Computed values

Formula, Case, Theory, Remark, Adsorption energy before reaction (negative if bound) [eV], Reaction energy (from the separated reactants to the separated products) [eV], "Reaction energy (from the separated reactants to the adsorbed products, before desorption) [eV]", Desorption energy of the gaseous product [eV]
"SiO₂ (amorphous, free surface OH: 1.4 nm⁻²)", "etch step (*O)SiF3 + H2O(g) → *OH + SiF3(OH)(g) (H2O breaking the last Si-O back bond; once the site has reacted with 2 HF), Si site with initial Si-F bond lengths of 1.56, 1.57 and 1.58 Å and Si-O of 1.59 Å, cleavage of the 1.59 Å bond, 1.45 nm² surface cell", HSE06-D3(BJ)//r2SCAN+rVV10, "not checked against measurements; one patch of a glass that a learned potential made; one site of one small amorphous model; the surface is metastable, as it has a lower form", -0.54, 0.45, -0.36, 0.82